According to r2SCAN+rVV10, an unsupported (110) slab of rutile SnO2 (space group P42/mnm) containing 5 cation layers (bare) (remark: the same calculation in HSE06 missed its lab check; the k-mesh can miss a band edge) has an ionization energy from the bulk VBM averaged over both surfaces of 8.20 eV.

At the one-shot HSE06 on r2SCAN+rVV10 orbitals and geometries level, a free-standing (101) film of 8 cation layers cut from polar orthorhombic (Pca21) Hf0.5Zr0.5O2 (polar axis c, Hf and Zr in alternate planes, with 2 H2O taken up on each face and 1 × (H⁺ taken off on the positive face and H⁺ added on the negative face) per 37 Å² cell) (remark: this method missed its lab check; sensitive to the arrangement of H; the k-mesh can miss a band edge) shows a bulk-referenced ionization potential of the positively polarized surface of 7.53 eV and an ionisation potential from the bulk valence band maximum at the negatively polarised face of 6.26 eV.

According to one-shot HSE06 on r2SCAN+rVV10 orbitals and geometries, a free-standing (011) film of 8 cation layers cut from antipolar orthorhombic (Pbca) ZrO2 (indexed on a 10.1 × 5.3 × 5.1 Å cell, with 3 H2O taken up on each face per 74 Å² cell) (remark: this method missed its lab check; sensitive to the arrangement of H; the k-mesh can miss a band edge) has a bulk-based ionization potential (IP) of the surface with higher E_vac of 7.46 eV and an ionization energy from the bulk VBM at the surface with the lower vacuum level of 7.44 eV.

According to r2SCAN+rVV10, a free-standing (111) film of 5 cation layers cut from polar orthorhombic (Pca21) HfO2 (polar axis c, with 1 × (Cl⁻ added on the positive face and H⁺ added on the negative face) per 45 Å² cell) (remark: the same calculation in HSE06 missed its lab check; sensitive to the arrangement of H; the k-mesh can miss a band edge) has a bulk-referenced ionization potential of the positively polarized surface of 7.94 eV and an ionisation potential from the bulk valence band maximum at the negatively polarised face of 6.52 eV.

At the r2SCAN+rVV10 level, an unsupported (112) thin film of I41/amd anatase TiO2 with a thickness of 6 metal-atom layers (with 1 × (O replaced by 2 F) on each face per 29 Å² cell) (remark: not checked against measurements; the k-mesh can miss a band edge) shows a two-surface average ionization energy (IE) of 8.75 eV, an EA (average of both surfaces) of 6.00 eV and a theoretical Eg (counting any surface states) of 2.76 eV.